rev-vdW-DF2, from the elastic constants gives tetragonal BeLiAs (P4/nmm) a polycrystalline longitudinal sound velocity of 5.42 km/s, a transverse elastic wave velocity vt of the polycrystalline material of 3.17 km/s and a Debye temperature θD calculated from elastic constants of 423 K.
DFT (PBEsol) predicts that the (100) orthorhombic AuSi surface (Cmcm) has a WF of 4.66 eV.
DFT (r2SCAN) gives the (130) orthorhombic CdSr₂P₂ surface (Cmc2₁) a surface energy of 0.71 J m⁻².
DFT (r2SCAN) predicts that Sc2SbTe (R-3m) has an incompressibility of 67 GPa.